Calculated properties

- amorphous SiOₓ with x = 1.5 (modelled as Si44O66), reaction Si-O + H2 → Si-H + H-O of one molecule with one Si-O bond, at one 1.63 Å bond picked as typical, with the attacked Si bonded to 3 O and 1 Si, and the leaving O to 2 Si at an angle of 146° to the bond: transition-state theory on r2SCAN+rVV10 (remark: not checked against measurements; the glass is a bond-switching model; no tunnelling or back reaction) log₁₀ A (pre-exponential factor A in s⁻¹, with zero-point correction, 25 °C) 9.8, log₁₀ k (k in s⁻¹, from the reactant complex, 400 °C) -11.5, log10 per-bond rate (s⁻¹, equilibrated with 1 bar of gas, 400 °C) -14.7, log₁₀ A (pre-exponential factor A in s⁻¹, with zero-point correction, 400 °C) 9.9, log₁₀ k (k in s⁻¹, from the reactant complex, 900 °C) -2.5, log10 per-bond rate (s⁻¹, equilibrated with 1 bar of gas, 900 °C) -5.6